Calculated properties

Compound	Case	Functional	Remark	Vertical distance between the adjacent surface atomic planes of layers 1 and 2, counted from the bottom [Å]	Vertical distance between the adjacent surface atomic planes of layers 2 and 3, counted from the bottom [Å]	Vertical distance between the adjacent surface atomic planes of layers 3 and 4, counted from the bottom [Å]	Vertical distance between the adjacent surface atomic planes of layers 4 and 5, counted from the bottom [Å]
5-layer stack of WSe2 in AbA BcB CbC BaB AbA stacking	stacking notation starts at the bottom, capitals mark anions	optB86b-vdW	not checked against measurements	3.198	3.188	3.199	3.187